[DD-RSH-CAM] Al7BN8 (space group Cm, no. 8), indium-on-aluminum substitution, ordered alloy, Wyckoff position 4b, coordinated by 4 N at an average distance of 1.90 Å: distance from the In atom to its nearest neighbour, N (charge 0) = 2.06 Å, displacement of the In atom from the lattice site (charge 0) = 0.03 Å, distance from the In atom to its nearest neighbour, N (charge -1) = 2.10 Å, displacement of the In atom from the lattice site (charge -1) = 0.15 Å, distance from the In atom to its nearest neighbour, N (charge -2) = 2.14 Å, displacement of the In atom from the lattice site (charge -2) = 0.22 Å